Simulation summary

crystal; lab value; method; mean Fermi speed [10⁵ m/s]; G_H [GPa]; VRH-averaged elastic modulus E [GPa]; second-order elastic constant C11 [GPa]; second-order elastic constant C12 [GPa]; second-order elastic constant C44 [GPa]
simple cubic Sb; "Sb (A7, R-3m): shear modulus 20.7 GPa; Sb (R-3m): Young's modulus 80 GPa (293 K)"; PBEsol; 16.20; 23.72; 63.44; 158.7; 18.03; 9.05